| Crystal | Symmetry | Case | Theory | Remark | Result |
|---|---|---|---|---|---|
| TiPbO₄ | Pca2₁, #29 | - | r²SCAN+rVV10 | - | computed direct band gap 0.38 eV |
| IrB | I4₁md, #109 | - | r2SCAN | - | net magnetic moment μ 0.00 μB per atom |
| Nb2NiPd9 | I4/mmm | double counting: fixed, bands: r2scan, kelvin: 600 | r²SCAN+DMFT at 600 K with a fixed double counting, paramagnetic | - | paramagnetic DMFT band gap 0.0 eV; largest long-lived local moment along one axis in paramagnetic DMFT 0.51 μB; largest instantaneous local magnetic moment along one axis from DMFT 1.73 μB |
| Bi₃AgRhTiCa | Pmm2, #25 | - | r2SCAN | - | average volume per atom 25.0 Å³ per atom |
| (111) Cd₃Pr surface | Fm3̄m, #225 | - | PBEsol | - | surface energy γ 0.99 J/m2 |
| Li3NbO3 | Pmn21 | - | r2SCAN | - | formation energy per atom -2.28 eV atom⁻¹ |
| Zn₄Mn₄Ba₃As₄Te₅ | P4₂/mmc, #131 | - | r²SCAN+rVV10 | - | K_0 50 GPa |
| NbPtLaO₆ | P2₁/c, #14 | - | r2SCAN | - | average volume per atom 12.9 Å³ per atom |
| Pd₁₃Co₂Ti₂Hf₃ | P4/mmm, #123 | - | PBEsol | the magnetic order is undecided | maximum local magnetic moment 0.93 μB; saturation magnetisation μ_0M_s 0.00 T; modulus of the electron spin polarization P(E_F) 0.00 %; E(lowest non-FM order) − E(FM) -1 meV per magnetic atom |
| ZnLaSiSb | Cmcm, #63 | - | r²SCAN+rVV10 | - | average volume per atom 22.8 Å³ per atom |
| SiTe3 | R3 | - | r²SCAN+rVV10 | - | net magnetic moment μ 0.00 μB per atom |
| Bi2Cr4V3Te6 | P-3m1 | - | r²SCAN+rVV10 | - | average volume per atom 23.5 Å³ per atom |
| ordered FeGe₀.₅Si₀.₅ | P2₁, #4 | - | r2SCAN | - | K_0 156 GPa |
| Al₅Os₈Re₂Ta₅ | I4/mmm, #139 | - | r2SCAN | - | K_0 286 GPa |
| AuZrMg₂ | P3, #143 | - | r2SCAN | the magnetic order is undecided | maximum local magnetic moment 0.15 μB; saturation magnetisation μ_0M_s 0.01 T; modulus of the electron spin polarization P(E_F) 2 %; E(lowest non-FM order) − E(FM) 1 meV per magnetic atom |
| CuO | P3₁21, #152 | - | r²SCAN+U | - | K_0 156 GPa |